3C-SiC, substitutional Al impurity at the Si site complexed with a C-on-Si antisite defect, 3C polytype, charge 0, spin 1/2, about Cs symmetry, nucleus: Si with 4 C at 1.88 to 1.93 Å, 3.31 Å from the atom with the most spin, mean of 2 alike
functional: PBEsol on HSE06 geometries
remark: the isotropic part lacks core polarization
isotropic HFCC of ²⁹Si: 3.82 MHz
anisotropic ²⁹Si hyperfine constant b (A∥ = a + 2b): -0.18 MHz